Simulation summary

| Formula | Symmetry | System | experiment | Theory | Remark | Result |
|---|---|---|---|---|---|---|
| In2Ga2P2SbAs | P3m1 | 1 + 1 superlattice | - | PBE | - | average volume per atom 27 Å3/atom |
| SnSSe | - | 2D sheet, two layers, turned 180°, S over S | - | LDA | doubtful | VBM depth below vacuum 5.9 eV |
| C11b tungsten silicide | - | - | formation enthalpy -22 kcal/mol (C11 tetragonal) | PBE | - | formation energy per atom -0.3 eV/atom |
| Hf2Co4SiGe | P4/mmm, no. 123 | 1 + 1 superlattice | - | PBEsol | - | average volume per atom 13 Å3/atom |